We ran ωB97X-D3(BJ) on NbCl₅ + HBr → NbBrCl₄ + HCl (gas-phase protonolysis) and found that its distance between the newly bonded Nb and Br atoms in the first product is 2.40 Å, its Mayer bond index for the Nb-Br bond formed in the first product is 1.17, its Hirshfeld partial charge on the Nb atom of the first product is 0.71 e, its length of the newly formed H–Cl bond in the second product is 1.28 Å and its Mayer bond order of the new H-Cl bond in the second product is 0.99.